formula	space group	system	theory	εs	experiment
gamma-Si3N4	Fd-3m	+5.4% shear strain between [001] and [110]	r²SCAN	12.1	unstrained Si3N4 (amorphous): static permittivity = 7.5 (298 K)